Calculated properties

We ran r2SCAN meta-GGA on V_O with 2 added F near the a-HfO2/a-SiO2 interface (2.7 Å deep in a-HfO2, measured from interface 1) (remark: one site in one model; includes a wider rearrangement of the stack; a lower structure may be missing; not checked against measurements) and found that its binding energy (positive if bound) relative to 2 free F atoms (charge +2 before and after) is 6.38 eV, its binding energy (positive if bound) relative to 2 free F atoms (Fermi level at the VBM of amorphous HfO2) is 6.38 eV and its binding energy (positive if bound) relative to 2 free F atoms (Fermi level at mid-gap of amorphous HfO2) is 10.27 eV.